Computed values

We ran r²SCAN on an O atom (bonded to 2 In and 2 Zn; 3.60 Å from the defect) at an O vacancy holding two H (charge 0; as two H on metals; the missing O was bonded to 2 Ga and 1 Zn; nearest metals Zn at 1.7 Å, Ga at 2.0 Å, Ga at 2.7 Å, Zn at 2.8 Å and Zn at 3.5 Å) in low-density amorphous InGaZnO4 (5.24 g/cm³) (remark: not checked against measurements; a learned potential made the glass; includes a lasting rearrangement of the glass; with the core hole its sign may differ) and found that its initial-state O 1s binding-energy shift (relative to its element's mean in the defect-free film) is 0.33 eV and its initial-state O 1s binding-energy shift (relative to the same atom without the defect) is 0.21 eV.
When an O atom (bonded to 2 In, 1 Ga and 1 Zn; 3.40 Å from the defect) at an O vacancy holding one H (charge -1; as H on metal; the missing O was bonded to 2 In and 1 Zn; nearest metals Zn at 1.8 Å, In at 2.1 Å, In at 2.3 Å, In at 3.3 Å and In at 3.4 Å) in amorphous multicomponent oxide with In, Ga and Zn cations in a mole ratio of 2:1:3 is calculated with r²SCAN (remark: not checked against measurements; a learned potential made the glass; metals trap two of the electrons, and in HSE06 such forms are almost never as stable as charge +1; includes a lasting rearrangement of the glass; without the cell's charged background, about 0.2 eV higher per unit of positive charge; with the core hole its sign may differ), the initial-state O 1s binding-energy shift (relative to its element's mean in the defect-free film) is 0.17 eV and the initial-state O 1s binding-energy shift (relative to the same atom without the defect) is -0.13 eV.
When an O atom (bonded to 2 Ga and 1 Zn; 3.72 Å from the defect) at interstitial H (charge +1; as a hydroxyl; nearest metals Zn at 2.5 Å, Zn at 2.6 Å, Ga at 2.7 Å, In at 2.7 Å and In at 2.9 Å) in amorphous multicomponent oxide with In, Ga and Zn cations in a mole ratio of 2:2:1 is calculated with r²SCAN (remark: not checked against measurements; a learned potential made the glass; without the cell's charged background, about 0.2 eV higher per unit of positive charge; with the core hole its sign may differ), the initial-state O 1s binding-energy shift (relative to its element's mean in the defect-free film) is -0.21 eV and the initial-state O 1s binding-energy shift (relative to the same atom without the defect) is 0.23 eV.
When an O atom (bonded to 3 Zn; 2.78 Å from the defect) at an O vacancy (charge 0; the missing O was bonded to 2 In and 2 Zn; nearest metals In at 1.6 Å, Zn at 1.8 Å, Zn at 2.1 Å, In at 2.3 Å and Ga at 3.7 Å) in amorphous In-Ga-Zn oxide (In:Ga:Zn = 5:1:6) is calculated with r²SCAN (remark: not checked against measurements; a learned potential made the glass; with the core hole its sign may differ), the initial-state O 1s binding-energy shift (relative to its element's mean in the defect-free film) is -0.40 eV and the initial-state O 1s binding-energy shift (relative to the same atom without the defect) is 0.32 eV.
We ran r²SCAN on an O atom (bonded to 2 Ga and 2 Zn; 2.77 Å from the defect) at an O vacancy holding one H (charge +1; as H on metal; the missing O was bonded to 1 In, 1 Ga and 1 Zn; nearest metals Zn at 1.7 Å, Ga at 2.0 Å, In at 2.6 Å, Ga at 3.1 Å and Ga at 3.2 Å) in amorphous multicomponent oxide with In, Ga and Zn cations in a mole ratio of 1:3:2 (remark: not checked against measurements; a learned potential made the glass; without the cell's charged background, about 0.2 eV higher per unit of positive charge; with the core hole its sign may differ) and found that its initial-state O 1s binding-energy shift (relative to its element's mean in the defect-free film) is 0.59 eV and its initial-state O 1s binding-energy shift (relative to the same atom without the defect) is -0.01 eV.
When an O atom (neighbours Ga at 1.82 Å (which has 4 O), In at 2.11 Å (5 O), Zn at 2.18 Å (4 O), In at 2.22 Å (6 O); 1.58 Å from the defect) at an O vacancy (charge +2; the missing O was bonded to 1 In, 2 Ga and 1 Zn; nearest metals Zn at 2.0 Å, In at 2.1 Å, Ga at 2.2 Å, Ga at 2.3 Å and In at 3.7 Å) in amorphous multicomponent oxide with In, Ga and Zn cations in a mole ratio of 3:1:2 is calculated with r²SCAN (remark: not checked against measurements; a learned potential made the glass; includes a lasting rearrangement of the glass; without the cell's charged background, about 0.2 eV higher per unit of positive charge; with the core hole its sign may differ), the initial-state O 1s binding-energy shift (relative to its element's mean in the defect-free film) is 0.65 eV and the initial-state O 1s binding-energy shift (relative to the same atom without the defect) is 0.93 eV.
When an O atom (bonded to 2 In and 2 Zn; 2.90 Å from the defect) at interstitial H (charge -1; as a hydroxyl; nearest metals Zn at 2.4 Å, In at 2.6 Å, Zn at 2.6 Å, In at 2.7 Å and Zn at 2.9 Å) in amorphous multicomponent oxide with In, Ga and Zn cations in a mole ratio of 5:1:3 is calculated with r²SCAN (remark: not checked against measurements; a learned potential made the glass; it may ionize in a larger cell; metals trap two of the electrons, and in HSE06 such forms are almost never as stable as charge +1; includes a lasting rearrangement of the glass; without the cell's charged background, about 0.2 eV higher per unit of positive charge; with the core hole its sign may differ), the initial-state O 1s binding-energy shift (relative to its element's mean in the defect-free film) is 0.17 eV and the initial-state O 1s binding-energy shift (relative to the same atom without the defect) is 0.36 eV.
We ran r²SCAN on an O atom (bonded to 5 In; 3.21 Å from the defect) at an O vacancy (charge 0; the missing O was bonded to 4 In; nearest metals In at 1.9 Å, In at 2.1 Å, In at 2.2 Å, In at 2.6 Å and In at 3.6 Å) in amorphous indium gallium oxide with an atomic In:Ga ratio of 2:1 (remark: not checked against measurements; a learned potential made the glass; it may ionize in a larger cell; with the core hole its sign may differ) and found that its initial-state O 1s binding-energy shift (relative to its element's mean in the defect-free film) is -0.04 eV and its initial-state O 1s binding-energy shift (relative to the same atom without the defect) is -0.03 eV.
When an O atom (bonded to 1 Ga and 3 Zn; 3.17 Å from the defect) at an O vacancy holding one H (charge -1; as H on metal; the missing O was bonded to 4 Zn; nearest metals Zn at 1.9 Å, Zn at 2.1 Å, Zn at 2.1 Å, Zn at 2.8 Å and Zn at 3.0 Å) in amorphous multicomponent oxide with In, Ga and Zn cations in a mole ratio of 1:1:4 is calculated with r²SCAN (remark: not checked against measurements; a learned potential made the glass; it may ionize in a larger cell; metals trap two of the electrons, and in HSE06 such forms are almost never as stable as charge +1; without the cell's charged background, about 0.2 eV higher per unit of positive charge; with the core hole its sign may differ), the initial-state O 1s binding-energy shift (relative to its element's mean in the defect-free film) is -0.01 eV and the initial-state O 1s binding-energy shift (relative to the same atom without the defect) is 0.11 eV.
We ran r²SCAN on an O atom (bonded to 1 In and 2 Ga; 2.66 Å from the defect) at interstitial H (charge -1; as H on metal; nearest metals Ga at 1.5 Å, In at 1.9 Å, In at 3.1 Å, Ga at 3.2 Å and Ga at 3.2 Å) in amorphous In-Ga oxide (In:Ga = 1:1) (remark: not checked against measurements; a learned potential made the glass; usually not the lowest form at this charge; without the cell's charged background, about 0.2 eV higher per unit of positive charge; with the core hole its sign may differ) and found that its initial-state O 1s binding-energy shift (relative to its element's mean in the defect-free film) is 0.05 eV and its initial-state O 1s binding-energy shift (relative to the same atom without the defect) is -0.21 eV.
We ran r²SCAN on an O atom (bonded to 4 In; to 3 In without the defect; 2.89 Å from the defect) at interstitial H (charge +1; as a hydroxyl; nearest metals In at 2.6 Å, In at 2.7 Å, In at 2.8 Å, In at 2.9 Å and In at 3.0 Å) in amorphous indium gallium oxide with an atomic In:Ga ratio of 3:1 (remark: not checked against measurements; a learned potential made the glass; includes a lasting rearrangement of the glass; without the cell's charged background, about 0.2 eV higher per unit of positive charge; with the core hole its sign may differ) and found that its initial-state O 1s binding-energy shift (relative to its element's mean in the defect-free film) is -0.03 eV and its initial-state O 1s binding-energy shift (relative to the same atom without the defect) is 0.09 eV.
When an O atom (bonded to 1 In, 2 Ga and 1 Zn; 3.27 Å from the defect) at an O vacancy (charge +2; the missing O was bonded to 1 In and 2 Ga; nearest metals Ga at 1.7 Å, Ga at 2.1 Å, In at 2.8 Å, Zn at 3.0 Å and Ga at 3.4 Å) in amorphous multicomponent oxide with In, Ga and Zn cations in a mole ratio of 1:4:1 is calculated with r²SCAN (remark: not checked against measurements; a learned potential made the glass; without the cell's charged background, about 0.2 eV higher per unit of positive charge; with the core hole its sign may differ), the initial-state O 1s binding-energy shift (relative to its element's mean in the defect-free film) is 0.42 eV and the initial-state O 1s binding-energy shift (relative to the same atom without the defect) is 0.09 eV.